We ran r2SCAN on NbTe2 (space group Pa-3) and found that its density of states within about 0.4 eV of the Fermi level is 1.165 states/eV per atom.
When VRu₂NbO₈ (space group Pm, monoclinic) is calculated with r2SCAN (remark: doubtful: the average over energy may be far from the value at the Fermi level itself, and can even change the other way), the density of states within about 0.4 eV of the Fermi level is 0.385 states/eV per atom.
We ran optB88-vdW on B₂NAs (space group Pm, monoclinic) (applied [001]–[010] shear of +3%) and found that its density of states within about 0.4 eV of the Fermi level is 0.112 states/eV per atom.
When Ir₄Pd₄GeSi₇ (space group Pm, monoclinic) is calculated with PBE, the density of states within about 0.4 eV of the Fermi level is 0.259 states/eV per atom.
When La3FeAl2O9 (space group P4/mmm) (at 4 GPa) is calculated with r2SCAN, the density of states within about 0.4 eV of the Fermi level is 0.164 states/eV per atom and the spin polarisation near the Fermi level is -54.25 %.
When Ba₈Bi₂AsP (space group Amm2, orthorhombic) is calculated with PBE, the density of states within about 0.4 eV of the Fermi level is 0.607 states/eV per atom.
When VAl₅ (space group R3̄c, rhombohedral) (+2% (0001) biaxial strain, out-of-plane dimension fixed) is calculated with PBE, the density of states within about 0.4 eV of the Fermi level is 0.389 states/eV per atom, the energy relative to the unstrained cell is 8.283 meV/atom and the mean in-plane stress, positive in tension is 4.079 GPa.
When VSnTe4 (space group P3m1) (no spin) is calculated with r2SCAN, the density of states within about 0.4 eV of the Fermi level is 0.848 states/eV per atom.
When LiGaVS₄ (space group Imma, orthorhombic) (+3% (100) biaxial strain, out-of-plane dimension fixed) is calculated with PBEsol, the density of states within about 0.4 eV of the Fermi level is 0.469 states/eV per atom, the spin polarisation near the Fermi level is 67.82 %, the largest spin moment on one atom is 1.008 μB and the mean in-plane stress, positive in tension is 4.061 GPa.
When W₃NbS₈ (space group P6̄m2, hexagonal) is calculated with GFN1-xTB (tight binding), the density of states within about 0.4 eV of the Fermi level is 0.260 states/eV per atom.
We ran PBE on La₂V₂O₉ (space group C2/m, monoclinic) (2.5 GPa) and found that its density of states within about 0.4 eV of the Fermi level is 0.116 states/eV per atom.
When In₃Al₃N₄As₂ (space group P3m1, trigonal) ((0001) plane strained biaxially by +0.75%) is calculated with LAK, the density of states within about 0.4 eV of the Fermi level is 0.043 states/eV per atom.